r²SCAN+D3(BJ) gives Li3La3Si4 (Amm2) (remark: doubtful: it includes the strain energy of another functional's geometry) a formation energy referenced to the P4/mbm phases of La$_{3}$Si$_{2}$ and Li$_{3}$Si$_{2}$ of 178.3 meV per atom.